Simulation summary

HSE06 predicts that a 2D form of ordered Hf0.5Zr0.5S2 (P2/m, #10) (1 layer thick) has an ionization energy of 6.94 eV.